formula	symmetry	system	theory	result
L12 Zn3Nb	-	-	DFT-r2SCAN	density of states within about 0.2 eV of the Fermi level 0.332 states/eV per atom; mean Fermi velocity 5.667 10⁵ m/s
InGaNAs	Pm	-	DFT-r2SCAN	density of states within about 0.2 eV of the Fermi level 0.143 states/eV per atom
W3NbC2Si2	P3m1	-	DFT-HSE06	density of states within about 0.2 eV of the Fermi level 0.363 states/eV per atom
Nb5Hf	C2/m	-	SOGGA11	density of states within about 0.2 eV of the Fermi level 1.507 states/eV per atom
tetragonal MoNbV2	P4/mmm	using the V2NbFe cell parameters	MS0	density of states within about 0.2 eV of the Fermi level 1.209 states/eV per atom; mean Fermi velocity 4.309 10⁵ m/s
rhombohedral Sc2CS	R-3m	-	r2SCAN-L	density of states within about 0.2 eV of the Fermi level 0.039 states/eV per atom
rhombohedral ordered Sr0.5Ca0.5Br	R-3m	-3% uniaxial strain parallel to [1-100]	DFT-HSE06	density of states within about 0.2 eV of the Fermi level 0.322 states/eV per atom; mean Fermi velocity 4.459 10⁵ m/s; energy relative to the unstrained cell 2.293 meV/atom; uniaxial stress, positive in tension -0.532 GPa
tetragonal GaNiMo	I4mm	using the TaNiGa cell parameters	DFT-HSE06	density of states within about 0.2 eV of the Fermi level 0.441 states/eV per atom; mean Fermi velocity 5.400 10⁵ m/s